Computed values

compound; space group; system; theory; result
BiSbTe₃; R3m, no. 160; 2D form, 1 layer thick; r²SCAN+D3(BJ); cleavage energy E_cl 0.33 J m⁻²
ordered Cs₃OI₀.₅Cl₀.₅; P6̄m2, no. 187; -; MACE-MPA-0 (machine-learned potential); ΔH_f -1.42 eV per atom
pyrite-type platinum diantimonide; Pa3̄, no. 205; Sb_Pt[0] center, supercell of 24 atoms; DFT-r2SCAN; near-Fermi-level density of states (DOS, window half-width ≈ 0.4 eV) 0.242 states/eV per atom
NiFe; C2/m, no. 12; (1 0 0) facet, film 12.2 angstroms in thickness; MACE-MPA-0 (machine-learned potential); surface energy γ 2.15 J m⁻²
ordered Ge₁.₅Si₁.₅N₄; Imm2, no. 44; O_N center (site 4 of 4), 1/16 substitution; MACE-MPA-0 (machine-learned potential); ΔE_sub -1.74 eV
TiWAgCu₂; I4mm, no. 107; (1 1 0) facet, film 3.8 angstroms in thickness; DFT-r2SCAN; workfunction 4.12 eV
SnGe2O6; C2; -; SevenNet-0 (machine-learned potential); bulk modulus K 29 GPa
MnCoPtNi; Pmm2, no. 25; (1 1 0) facet, film 4.3 angstroms in thickness; DFT-PBE; "near-Fermi-level density of states (DOS, window half-width ≈ 0.2 eV) 1.214 states/eV per atom; spin polarisation of the electronic states near the Fermi level -62.05 %; highest spin moment of any atom 3.737 Bohr magnetons"